Calculated properties

[HSE12+SOC] ordered Ta1.5Nb1.5Mo [R-3m]: average volume per atom = 17.2 A^3/atom